Simulation summary

1. diamond cubic Si in Fd-3m, nearest-neighbor Ga_Si–B_Si pair, charge -1, spin 1/2, about C3v symmetry, nucleus: Si with 1 B at 2.05 Å and 3 Si at 2.39 to 2.40 Å, 2.05 Å from the atom with the most spin, mean of 3 alike: r²SCAN on HSE06 geometries (remark: probably depends on the cell's size; rough, as it's sensitive to the k-mesh; the isotropic part lacks core polarization) isotropic hyperfine constant a(²⁹Si) 5.94 MHz, anisotropic ²⁹Si hyperfine constant b (A∥ = a + 2b) -1.33 MHz
2. 4H-SiC in P63mc, nearest-neighbor C_i–Al_Si pair, 4H polytype, charge 0, spin 1/2, on the quasi-cubic site of Si, about Cs symmetry, nucleus: Si with 4 C at 1.85 to 1.90 Å, 4.54 Å from the atom with the most spin, mean of 2 alike: DD-PBE0 on HSE06 geometries (remark: rough, as it's sensitive to the k-mesh; the isotropic part lacks core polarization) isotropic hyperfine constant a(²⁹Si) -13.1 MHz, anisotropic ²⁹Si hyperfine constant b (A∥ = a + 2b) -0.92 MHz